hybrid DFT (HSE06) gives wurtzite AlN with La on 16.7% of the cation sites, with the dopants filling adjacent basal planes in turn (stress-free, Al40La8N48 cell) (remark: the same calculation in r2SCAN+rVV10 missed its lab check) an electronic dielectric constant in the basal plane of 5.21 and an ion-clamped dielectric constant parallel to c of 4.93.
hybrid DFT (HSE06) predicts that wurtzite AlN with Zr on 12.5% of the cation sites and compensating vacancies on 4.17% of the cation sites (stress-free, one quasi-random Al40Zr6N48 cell) (remark: the same calculation in r2SCAN+rVV10 missed its lab check) has an electronic dielectric constant in the basal plane of 4.55 and an ion-clamped dielectric constant parallel to c of 4.72.
DFT (r2SCAN) gives wurtzite Al0.67Sc0.33N with La on 8.33% of the cation sites ((0001) film at 0% biaxial strain, one quasi-random Al28Sc16La4N48 cell) (remark: the same calculation in r2SCAN+rVV10 missed its lab check) an electronic dielectric constant in the basal plane of 5.43 and an ion-clamped dielectric constant parallel to c of 5.55.
hybrid DFT (HSE06) gives wurtzite Al0.67Sc0.33N doped with O (12.5% of anion sites), charge-compensated by cation vacancies (4.17% of cation sites) (cell and ions relaxed to zero stress, single Al30Sc16N42O6 SQS cell) (remark: the same calculation in r2SCAN+rVV10 missed its lab check) an electronic dielectric constant in the basal plane of 4.50 and an ion-clamped dielectric constant parallel to c of 4.63.
hybrid DFT (HSE06) predicts that w-Al0.75Sc0.25N:(Hf,C) with Hf substituting 4.17% of cations and C substituting 4.17% of anions (cell and ions relaxed to zero stress, single Al34Sc12Hf2C2N46 SQS cell) (remark: the same calculation in r2SCAN+rVV10 missed its lab check) has an electronic dielectric constant in the basal plane of 4.79 and an ion-clamped dielectric constant parallel to c of 5.10.
DFT (PBEsol) predicts that lutetium-doped wurtzite AlN (16.7% of cation sites) ((0001) layer biaxially strained by -2%, one Al40Lu8N48 quasirandom cell, no configurational averaging) (remark: the same calculation in r2SCAN+rVV10 missed its lab check) has an electronic dielectric constant in the basal plane of 5.03 and an ion-clamped dielectric constant parallel to c of 5.25.
hybrid DFT (HSE06) predicts that wurtzite AlN with Sr on 4.17% of the cation sites and Ge on 4.17% of the cation sites (stress-free, one quasi-random Al44Sr2Ge2N48 cell) (remark: the same calculation in r2SCAN+rVV10 missed its lab check) has an electronic dielectric constant in the basal plane of 4.27 and an ion-clamped dielectric constant parallel to c of 4.42.
r2SCAN+rVV10 predicts that w-Al0.75Sc0.25N with 6.25% Si and 2.08% compensating vacancies on the cation sublattice ((0001) layer biaxially strained by +2%, one Al32Sc12Si3N48 quasirandom cell, no configurational averaging) (remark: this method missed its lab check) has an electronic dielectric constant in the basal plane of 4.84 and an ion-clamped dielectric constant parallel to c of 5.07.